formula; symmetry; method; largest screened d-shell local moment in the paramagnetic phase [μB]; largest instantaneous d-electron local moment [μB]
Ti2Ni; Fd-3m; PBEsol+DMFT; 0.271; 1.666